Calculated properties

Compound  Symmetry  System  Method  Result
Si$_{5}$GeN$_{8}$  Cc  -  r²SCAN  calculated widest gap near the Fermi level 4.851 eV; calculated gap between filled and empty levels 4.851 eV
CrGeTe$_{2}$  Pnnm  (0 0 1) facet, 8.1 Å thick  HSE  largest spin moment on one atom 3.927 μB
BiSb  P2$_{1}$/m  (0 1 0) facet, 6.7 Å thick  GGA-PBE  electron affinity 4.3 eV
Mg$_{3}$ZnIn$_{2}$  P$\bar{6}$2m  neutral H in an interstitial position, 36-atom supercell, referenced to the pure elements  r²SCAN  formation energy 0.3 eV